Simulation summary

CO2* on ScSi(010) (Sc/Si termination, cell with c < a < b) / rev-vdW-DF2 (remark: this method missed its lab check on binding energies; the program warned about an electronic state) / adsorption Gibbs free energy ΔG_ads(T, p) at T = 200 °C and p = 10 Pa, harmonic approximation -1.13 eV / adsorption Gibbs free energy ΔG_ads(T, p) at T = 300 °C and p = 10 Pa, harmonic approximation -0.88 eV / adsorption Gibbs free energy ΔG_ads(T, p) at T = 400 °C and p = 10 Pa, harmonic approximation -0.63 eV
WO2Br adsorbed on W(110) / rev-vdW-DF2 (remark: this method missed its lab check on binding energies) / adsorption Gibbs free energy ΔG_ads(T, p) at T = 200 °C and p = 10 Pa, harmonic approximation -3.87 eV / adsorption Gibbs free energy ΔG_ads(T, p) at T = 300 °C and p = 10 Pa, harmonic approximation -3.57 eV / adsorption Gibbs free energy ΔG_ads(T, p) at T = 400 °C and p = 10 Pa, harmonic approximation -3.27 eV
CH2NH* on Si-terminated CoSi2(111) / optB88-vdW//rev-vdW-DF2 (remark: the same calculation in rev-vdW-DF2 missed its lab check on binding energies) / adsorption Gibbs free energy ΔG_ads(T, p) at T = 200 °C and p = 10 Pa, harmonic approximation -0.21 eV / adsorption Gibbs free energy ΔG_ads(T, p) at T = 300 °C and p = 10 Pa, harmonic approximation 0.07 eV / adsorption Gibbs free energy ΔG_ads(T, p) at T = 400 °C and p = 10 Pa, harmonic approximation 0.34 eV
Ti(N(CH3)2)3Cp adsorbed on N/Ti-terminated TiN(100) / rev-vdW-DF2 (remark: this method missed its lab check on binding energies) / adsorption Gibbs free energy ΔG_ads(T, p) at T = 200 °C and p = 10 Pa, harmonic approximation 0.64 eV / adsorption Gibbs free energy ΔG_ads(T, p) at T = 300 °C and p = 10 Pa, harmonic approximation 0.95 eV / adsorption Gibbs free energy ΔG_ads(T, p) at T = 400 °C and p = 10 Pa, harmonic approximation 1.26 eV
cyclo[CH2CH2CH2CH2CH2] adsorbed on Mo/N-terminated β-Mo2N(001) / optB88-vdW//rev-vdW-DF2 (remark: the same calculation in rev-vdW-DF2 missed its lab check on binding energies) / adsorption Gibbs free energy ΔG_ads(T, p) at T = 200 °C and p = 10 Pa, harmonic approximation 0.43 eV / adsorption Gibbs free energy ΔG_ads(T, p) at T = 300 °C and p = 10 Pa, harmonic approximation 0.67 eV / adsorption Gibbs free energy ΔG_ads(T, p) at T = 400 °C and p = 10 Pa, harmonic approximation 0.91 eV
CH2CO on the (111) surface of rhodium / RPBE//rev-vdW-DF2 (remark: the same calculation in rev-vdW-DF2 missed its lab check on binding energies) / adsorption Gibbs free energy ΔG_ads(T, p) at T = 200 °C and p = 10 Pa, harmonic approximation 0.54 eV / adsorption Gibbs free energy ΔG_ads(T, p) at T = 300 °C and p = 10 Pa, harmonic approximation 0.81 eV / adsorption Gibbs free energy ΔG_ads(T, p) at T = 400 °C and p = 10 Pa, harmonic approximation 1.08 eV
AlH2I adsorbed on Al/Ir-terminated IrAl(110) / r2SCAN+rVV10//rev-vdW-DF2 (remark: the same calculation in rev-vdW-DF2 missed its lab check on binding energies; a bond is so stretched that an adsorbate may be little more than its pieces) / adsorption Gibbs free energy ΔG_ads(T, p) at T = 200 °C and p = 10 Pa, harmonic approximation -2.97 eV / adsorption Gibbs free energy ΔG_ads(T, p) at T = 300 °C and p = 10 Pa, harmonic approximation -2.71 eV / adsorption Gibbs free energy ΔG_ads(T, p) at T = 400 °C and p = 10 Pa, harmonic approximation -2.45 eV
CO2 adsorbed on NiAl(110) exposing both Al and Ni atoms / rev-vdW-DF2 (remark: this method missed its lab check on binding energies) / adsorption Gibbs free energy ΔG_ads(T, p) at T = 200 °C and p = 10 Pa, harmonic approximation 0.47 eV / adsorption Gibbs free energy ΔG_ads(T, p) at T = 300 °C and p = 10 Pa, harmonic approximation 0.72 eV / adsorption Gibbs free energy ΔG_ads(T, p) at T = 400 °C and p = 10 Pa, harmonic approximation 0.96 eV